First-principles data

1. single Ge-for-Ni substitution 0.7 Å under the terminating Si plane of NiSi2(111), relaxed Ge position: off-site: r²SCAN+rVV10 on rescaled rev-vdW-DF2 geometries (remark: the same calculation in rev-vdW-DF2 missed its lab check on pure metals) E_f(Ge_Ni) vs. solid Ge and FM bulk Ni 1.99 eV, segregation energy relative to the equivalent site 3.8 Å below the surface (negative if this site is favored) -2.43 eV
2. substitutional S at a top-layer Ni site of the Ni-terminated δ-Ni2Si(100) surface, b < a < c setting, S relaxes off-site: rev-vdW-DF2 (remark: this method missed its lab check on pure metals; the clean slab may be magnetic; run without spin, though it may be magnetic; metastable, as the impurity lies lower away from the site) substitution energy E_sub with μ_S = E(H2S) − E(H2) in the gas phase and μ_Ni from FM bulk Ni -0.87 eV
3. single B-for-Ti substitution 4.0 Å under the terminating Al plane of Al3Ti(110), relaxed B position: off-site: BEEF-vdW on rescaled rev-vdW-DF2 geometries (remark: the same calculation in rev-vdW-DF2 missed its lab check on pure metals) ΔE_sub (B from BH3(g) − 3/2 H2(g), Ti to Ti(s)) 2.40 eV
4. N_Mo in Mo(100) (site depth 1.4 Å), relaxed N position: off-site: r²SCAN+rVV10 on rescaled rev-vdW-DF2 geometries (remark: the same calculation in rev-vdW-DF2 missed its lab check on pure metals; metastable, as a structure with a displaced host atom lies lower) ΔE_sub (N from NH3(g) − 3/2 H2(g), Mo to Mo(s)) 0.63 eV, segregation energy relative to the equivalent site 4.6 Å below the surface (negative if this site is favored) -2.08 eV
5. substitutional C at the Al site 2.1 Å below the Al/Co-terminated CoAl(110) surface, relaxed C position: off-site: BEEF-vdW on rescaled rev-vdW-DF2 geometries (remark: the same calculation in rev-vdW-DF2 missed its lab check on pure metals) C-on-Al formation energy E_form (chemical potentials: gas-phase CH4 − 2 H2 for C, elemental solid for Al) 4.30 eV, segregation energy relative to the equivalent site 4.1 Å below the surface (negative if this site is favored) -0.83 eV
6. single Ta-for-Mo substitution 0.6 Å under the terminating Si plane of Mo3Si(110): r²SCAN+rVV10 on rescaled rev-vdW-DF2 geometries (remark: the same calculation in rev-vdW-DF2 missed its lab check on pure metals) substitutional energy of Ta at the Mo site (μ_Ta and μ_Mo from the pure solids) -0.55 eV, segregation energy relative to the equivalent site 4.1 Å below the surface (negative if this site is favored) -0.33 eV
7. S in place of one Al atom 2.3 Å below the Al-terminated θ-CuAl2(001) surface, S relaxes off the site: rev-vdW-DF2 (remark: this method missed its lab check on pure metals; metastable, as the impurity lies over 1 eV lower away from the site) substitution energy ΔE_sub (S reservoir: H2S gas minus H2, Al reservoir: solid Al) 0.44 eV, segregation energy relative to the equivalent site 4.7 Å below the surface (negative if this site is favored) 0.03 eV
8. stepped Ru(10-15) with one Ru atom at a depth of 0.8 Å replaced by Ag: r²SCAN+rVV10 on rescaled rev-vdW-DF2 geometries (remark: the same calculation in rev-vdW-DF2 missed its lab check on pure metals) substitutional energy of Ag at the Ru site (μ_Ag and μ_Ru from the pure solids) 0.47 eV, segregation energy relative to the equivalent site 3.9 Å below the surface (negative if this site is favored) -1.28 eV
9. Mg_Ti defect 4.7 Å beneath the Si-terminated (111) surface of C54-TiSi2, indexed with a < b < c: rev-vdW-DF2 (remark: this method missed its lab check on pure metals; the clean surface is partly reconstructed) substitutional energy of Mg at the Ti site (μ_Mg and μ_Ti from the pure solids) 2.77 eV
10. single S-for-Co substitution 0.7 Å under the terminating Si plane of CoSi2(111), relaxed S position: off-site: RPBE on rescaled rev-vdW-DF2 geometries (remark: the same calculation in rev-vdW-DF2 missed its lab check on pure metals; the thin clean slab is slightly more stable with its upper planes slid) substitution energy E_sub with μ_S = E(H2S) − E(H2) in the gas phase and μ_Co from FM bulk Co 0.94 eV, segregation energy relative to the equivalent site 3.8 Å below the surface (negative if this site is favored) -1.45 eV
11. N_Si in NbSi2(10-12) (Si termination, depth 1.9 Å), relaxed N position: off-site: RPBE on rescaled rev-vdW-DF2 geometries (remark: the same calculation in rev-vdW-DF2 missed its lab check on pure metals) ΔE_sub (N from NH3(g) − 3/2 H2(g), Si to Si(s)) 2.44 eV, segregation energy relative to the equivalent site 4.1 Å below the surface (negative if this site is favored) -1.02 eV
12. Ga in place of one W atom 4.4 Å below the W(110) surface: r²SCAN+rVV10 on rescaled rev-vdW-DF2 geometries (remark: the same calculation in rev-vdW-DF2 missed its lab check on pure metals) ΔE_sub (Ga from GaH3(g) − 3/2 H2(g), W to W(s)) -0.82 eV
13. Al in place of one Si atom 4.5 Å below the Si-terminated IrSi(011) surface, axes b < a < c: BEEF-vdW on rescaled rev-vdW-DF2 geometries (remark: the same calculation in rev-vdW-DF2 missed its lab check on pure metals) substitutional energy of Al at the Si site (μ_Al and μ_Si from the pure solids) 0.26 eV
14. Ag_Rh in Rh(100) (site depth 1.8 Å): rev-vdW-DF2 (remark: this method missed its lab check on pure metals) substitutional energy of Ag at the Rh site (μ_Ag and μ_Rh from the pure solids) 1.21 eV, segregation energy relative to the equivalent site 3.7 Å below the surface (negative if this site is favored) 0.13 eV
15. substitutional F at the Ni site 3.3 Å below the Ni/Si-terminated NiSi(010) surface, b < a < c setting, F relaxes off-site: RPBE on rescaled rev-vdW-DF2 geometries (remark: the same calculation in rev-vdW-DF2 missed its lab check on pure metals) substitution energy with F referenced to HF(g) − ½ H2(g) and Ni to ferromagnetic bulk Ni 3.48 eV, segregation energy relative to the equivalent site 5.0 Å below the surface (negative if this site is favored) -0.15 eV
16. single P-for-Pt substitution 1.0 Å under the terminating Si plane of PtSi(011), b < a < c setting, P relaxes off-site: r²SCAN+rVV10 on rescaled rev-vdW-DF2 geometries (remark: the same calculation in rev-vdW-DF2 missed its lab check on pure metals) ΔE_sub (P from PH3(g) − 3/2 H2(g), Pt to Pt(s)) 1.37 eV, segregation energy relative to the equivalent site 4.0 Å below the surface (negative if this site is favored) -1.35 eV